Compound  System  Theory  Remark  Result
HF2⁻ attack on a TaO(OH)2-OTaO(OH)2 cluster representing Ta2O5 with Ta–O bond rupture in aqueous medium  3 additional explicit H₂O, etchant at 1 mol L⁻¹, path starting with binding of the new group at the metal center  r2SCAN-D4/SMD//B3LYP-D4  this method missed its lab check; includes the metal's uptake of water; the metal may hold too few waters; forms with a further bridge, which can be much lower, were left out  Gibbs free energy of the third intermediate (bond intact, new non-water ligand on the metal) relative to the separated reactants at 25 °C -129.4 kJ mol⁻¹; free energy of the product complex with respect to the isolated reactants at 25 °C -104.8 kJ mol⁻¹
tetragonal (P4mm) PbTiO3(001) sandwiched between short-circuited Pt(001) electrodes  17 cation planes thick, ending in TiO2, fcc Pt strained to fit the film, abrupt single-domain model, with Hf in place of all the outermost cations at its top interface, polarized away from the top interface, planes counted from the interface that the polarization points away from  r2SCAN+rVV10  not checked against measurements  average cation Bader charge in cation layer 1 2.54 e; average cation Bader charge in cation layer 2 1.37 e; average cation Bader charge in cation layer 3 2.29 e; average cation Bader charge in cation layer 4 1.43 e; average cation Bader charge in cation layer 5 2.29 e; average cation Bader charge in cation layer 6 1.43 e